At the r2SCAN ΔSCF on r2SCAN+rVV10 geometries level, an O atom (in HO2; bonded to O, and to Zn of the surface; accepting an H bond from O) of reacted H2O2 (split into HO2 (on Zn) and H (on O)) on bare amorphous InGaZnO4 (coverage 0.86 per nm²) (remark: not checked against measurements; one small patch, and a learned potential made the glass; other products may be lower; less sure, as electrons probably drifted into a level that the hole pulls down) shows a ΔBE(O 1s) vs. O bonded to H and O in H2O2(g) of -2.78 eV and a final-state (screening) part of the O 1s shift (relative to O bonded to H and O in gaseous H2O2) of -2.95 eV.